Simulation summary

## Pb2InI5 in P3m1
rev-vdW-DF2 results
total magnetic moment per atom: 0.00 μB/atom

## triclinic Mo3Ru2Rh4B6 in P1, triclinic
r2SCAN meta-GGA results
volume: 10.9 A^3/atom

## K2Cd2Si2O7 in P-31m
r2SCAN meta-GGA results
formation energy per atom: -2.30 eV/atom

## KSrSb in P4/nmm
r2SCAN meta-GGA results
total magnetic moment per atom: 0.00 μB/atom

## monoclinic RbAgZnS2 in P21/c, monoclinic, temperature: 300
Boltzmann equation in r²SCAN+rVV10 results
orientation-averaged phonon thermal conductivity at 300 K from r²SCAN Boltzmann transport calculations: 0.73 W/mK
lattice thermal conductivity along the least conductive direction at 300 K (BTE, r2SCAN): 0.67 W/mK
r2SCAN Boltzmann-transport lattice thermal conductivity anisotropy (highest/lowest direction) at 300 K: 1.22
mean phonon Γ/ω (r2SCAN+vdW, 300 K): 4.3 %
wave-like tunneling fraction of the lattice thermal conductivity at 300 K from r2SCAN with van der Waals corrections: 30 %

## cubic BaZrO3 in Pm-3m
HSE06 hybrid DFT results
formation energy per atom: -3.42 eV/atom
experiment: formation enthalpy = -423.2 kcal/mol (298 K)

## CdIBr in Pmmn
r²SCAN+D4 results
formation energy per atom: -0.84 eV/atom

## orthorhombic CaBrCl in Pca21, orthorhombic
r²SCAN+rVV10 results
ρ: 2.91 g/cm^3
energy above the convex hull of competing phases: 11 meV atom⁻¹
crystal binding energy relative to isolated atoms: 4.21 eV/atom